DFT (LDA) run on cubic Ti6ZnGa in Pm-3, under biaxial strain of +4.5% in the (001) plane, other dimensions fixed finished: density of states within about 0.2 eV of the Fermi level = 1.061 states/eV per atom
hybrid DFT (HSE06) run on orthorhombic GaVSe4 in Pnc2 finished: volume = 21 Å³/atom
DFT-PBEsol run on monoclinic ordered NaLiMg0.5Zn0.5Te2 in Cm, uniaxial strain ∥ [010]: +3.6% finished: mean electron effective mass = 0.16 m_e
DFT (r2SCAN) run on monoclinic ordered Cu2Al0.5In0.5S3 in Cm, +2% axial strain along [001] at fixed cross-section finished: density of states within about 0.4 eV of the Fermi level = 0.540 states/eV per atom, energy relative to the unstrained cell = 3.018 meV/atom, uniaxial stress, positive in tension = 2.464 GPa
DFT-PBEsol run on trigonal La2Al2Pb3Ge in P3m1, +1.6% axial strain along [11-20] at fixed cross-section finished: mean distance to the nearest neighbour = 2.951 Å, shortest distance from Pb to its first shell of neighbours = 2.824 Å, longest distance from Pb to its first shell of neighbours = 2.874 Å
PET-OMat-S (machine-learned potential) run on tetragonal Fe2Pt2PdNi in P4mm finished: lowest optical phonon at the zone centre (negative if imaginary) = 78.69 cm⁻¹
DFT (LDA) run on ZrPd2O6 in P-31m finished: elastic constant C13 = 191.1 GPa, elastic constant C33 = 237.2 GPa, elastic constant C44 = 135.3 GPa, Poisson's ratio (Hill average) = 0.326, longitudinal speed of sound in a polycrystal = 7.202 km/s, transverse speed of sound in a polycrystal = 3.662 km/s
DFT-PBEsol run on Na4BaAs2 in R-3m finished: mean electron effective mass = 0.08 m_e